DFT results

Compound	Symmetry	Case	Functional	Remark	Effective activation energy at 300 °C of diffusion by the Mo interstitial, formation plus migration (in the basal plane) [eV]	Effective activation energy at 300 °C of diffusion by the Si interstitial, formation plus migration (in the basal plane) [eV]
Mo5Si3	I4/mcm	0.2 at.% excess Mo	PBEsol + dilute-defect thermodynamics	the same calculation in r2SCAN missed its lab check on diffusion in compounds	6.34	6.91